Simulation summary

crystal	symmetry	system	theory	remark	result
Cu2InGaO4	P-3m1	-1.2% biaxial strain in the (0001) plane	MACE-MPA-0 (machine-learned potential)	-	energy relative to the unstrained cell 2.512 meV/atom; mean in-plane stress, positive in tension -2.603 GPa
Ti$_2$ZrNbGe$_2$Si$_6$	C222	-1.6% biaxial strain in the (010) plane	PET-OMat-S (machine-learned potential)	-	energy relative to the unstrained cell 6.965 meV/atom; mean in-plane stress, positive in tension -4.676 GPa
TaWCo6	P-6m2	-3% uniaxial strain along [0001]	EAM (force field)	-	energy relative to the unstrained cell 9.685 meV/atom; uniaxial stress, positive in tension -8.410 GPa
SiGe7	Amm2	+2% uniaxial strain along [010], other dimensions held	GFN1-xTB (tight binding)	-	energy relative to the unstrained cell 3.156 meV/atom; uniaxial stress, positive in tension 2.074 GPa
α-cristobalite silicon(IV) oxide	-	+2% uniaxial strain along [001], other dimensions held	Tersoff (force field)	-	energy relative to the unstrained cell 1.132 meV/atom; uniaxial stress, positive in tension 1.213 GPa
TbAl$_4$	Imma	-1% biaxial strain in the (001) plane	MACE-MPA-0 (machine-learned potential)	-	energy relative to the unstrained cell 1.755 meV/atom; mean in-plane stress, positive in tension -1.498 GPa
InGaPAs	P3m1	-2.4% biaxial strain in the (0001) plane	GFN1-xTB (tight binding)	-	energy relative to the unstrained cell 11.18 meV/atom; mean in-plane stress, positive in tension -3.166 GPa
LaH2F	P6/mmm	-2% uniaxial strain along [11-20]	PET-OMAD-S (machine-learned potential)	-	energy relative to the unstrained cell 1.836 meV/atom; uniaxial stress, positive in tension -1.679 GPa
BiSbTe3	R3m	+1.5% uniaxial strain along [1-100]	PBE+D4	-	energy relative to the unstrained cell 1.206 meV/atom; uniaxial stress, positive in tension 0.779 GPa
CuAu-I GaAlAs$_2$	-	-1.5% biaxial strain in the (001) plane, other dimensions held	PET-OMAD-S (machine-learned potential)	-	energy relative to the unstrained cell 4.858 meV/atom; mean in-plane stress, positive in tension -2.347 GPa
lanthanum yttriate (LaYO$_3$)	P$\bar{3}$m1	+1% biaxial strain in the (10-10) plane	r2SCAN	-	energy relative to the unstrained cell 0.920 meV/atom; mean in-plane stress, positive in tension 0.983 GPa
Ge$_2$SSe$_3$	C2	-0.8% uniaxial strain along [001]	PBE	-	energy relative to the unstrained cell 0.117 meV/atom; uniaxial stress, positive in tension -0.163 GPa
Cd$_2$SeTe	P3m1	+0.8% biaxial strain in the (0001) plane	PBE	-	energy relative to the unstrained cell 0.688 meV/atom; mean in-plane stress, positive in tension 0.543 GPa
K$_4$ZnCSe	R3m	-3% biaxial strain in the (0001) plane	PET-OMat-S (machine-learned potential)	-	energy relative to the unstrained cell 6.917 meV/atom; mean in-plane stress, positive in tension -1.202 GPa
K4SrSe2F2	P4/mmm	+1.2% uniaxial strain along [001]	LDA	-	energy relative to the unstrained cell 0.091 meV/atom; uniaxial stress, positive in tension 0.064 GPa
MgSnO3	R3m	+1% biaxial strain in the (0001) plane	rev-vdW-DF2	-	energy relative to the unstrained cell 2.909 meV/atom; mean in-plane stress, positive in tension 3.383 GPa
WMoSSe$_3$	Cm	+5.4% shear strain between [010] and [100]	LDA	-	energy relative to the unstrained cell 3.991 meV/atom; shear stress 1.232 GPa
Sc$_4$GaAl$_3$N$_8$	Pm	-1% uniaxial strain along [100]	PET-OMAD-S (machine-learned potential)	-	energy relative to the unstrained cell 1.307 meV/atom; uniaxial stress, positive in tension -4.182 GPa
rock-salt NaBr	Fm-3m	+1.5% biaxial strain in the (111) plane, other dimensions held	PET-MAD-S 1.6 (machine-learned potential)	-	energy relative to the unstrained cell 1.916 meV/atom; mean in-plane stress, positive in tension 0.751 GPa
Pb$_4$SeTe$_3$	R$\bar{3}$m	+1.5% uniaxial strain along [11-20]	PET-MAD-S 1.6 (machine-learned potential)	-	energy relative to the unstrained cell 0.779 meV/atom; uniaxial stress, positive in tension 0.515 GPa
Si$_3$C$_2$Ge	Imm2	-1% biaxial strain in the (001) plane	PBE	doubtful	energy relative to the unstrained cell 2.021 meV/atom
Sr$_2$HfTiO$_6$	Pmm2	+2.4% shear strain between [001] and [010]	PBEsol	-	energy relative to the unstrained cell 1.833 meV/atom; shear stress 1.905 GPa
Ta$_2$TiCo$_9$	P$\bar{3}$m1	+2.4% uniaxial strain along [0001], other dimensions held	PBE	doubtful	energy relative to the unstrained cell 9.048 meV/atom
Ga$_2$AlAs$_3$	P3m1	+1.2% biaxial strain in the (0001) plane	GFN1-xTB (tight binding)	-	energy relative to the unstrained cell 2.687 meV/atom; mean in-plane stress, positive in tension 1.499 GPa
PdAg2Cu3Sn2	Pm	-0.8% uniaxial strain along [100]	PBE	doubtful	energy relative to the unstrained cell 0.193 meV/atom
BeZnO2	P3m1	-1.5% biaxial strain in the (0001) plane	PET-MAD-S 1.6 (machine-learned potential)	-	energy relative to the unstrained cell 3.713 meV/atom; mean in-plane stress, positive in tension -4.411 GPa
CuPt-ordered InAlP$_2$	R3m	-4.5% biaxial strain in the (0001) plane, other dimensions held	PBEsol+D3(BJ)	-	energy relative to the unstrained cell 61.00 meV/atom; mean in-plane stress, positive in tension -10.49 GPa
W$_2$MoO$_9$	Cmmm	-1.5% biaxial strain in the (001) plane	PBEsol	-	energy relative to the unstrained cell 10.58 meV/atom; mean in-plane stress, positive in tension -7.302 GPa
Zn$_5$S$_2$Te$_3$	R3m	-1.5% uniaxial strain along [1-100]	PBEsol	-	energy relative to the unstrained cell 1.236 meV/atom; uniaxial stress, positive in tension -1.085 GPa
PbSi$_2$C$_2$Sn	P3m1	-3.6% uniaxial strain along [0001], other dimensions held	rev-vdW-DF2	doubtful	energy relative to the unstrained cell 7.942 meV/atom
zirconium oxide (ZrO$_2$)	P4$_2$/nmc	+2.4% biaxial strain in the (001) plane	PBEsol	-	energy relative to the unstrained cell 21.30 meV/atom; mean in-plane stress, positive in tension 12.64 GPa
In$_3$GaAl$_2$N$_6$	P3m1	+0.8% uniaxial strain along [11-20]	PBE	-	energy relative to the unstrained cell 0.491 meV/atom; uniaxial stress, positive in tension 1.535 GPa